Computed values

BiAgP₂S₆ in P-1, point defect N(S), lattice site 2i, frac. coords [0.32, 0.3, 0.03] by r2SCAN+rVV10 with HSE06 band edges (remark: further charges may be stable) -> unpaired electrons (charge 0) 1, unpaired electrons (charge -1) 0.00
Pt₃Ni(100) in P4/mmm, top layer a half layer of Pt, then NiPt by r²SCAN -> outer atoms move out from slab middle (Pt) -0.23 Å